DFT results

| crystal | theory | remark | barrier for exchange with a surface atom [eV] |
|---|---|---|---|
| a single W adatom on Cu(100) with Ta in a quarter of its top layer | DFT (PBEsol) | not checked against measurements; a lower site may have been missed; the adatom is metastable, as it's lower once it enters or rearranges the surface; it may sink or react before it hops; the adatom is partly embedded, or the surface buckles under it; the added element's arrangement is assumed | 0.148 |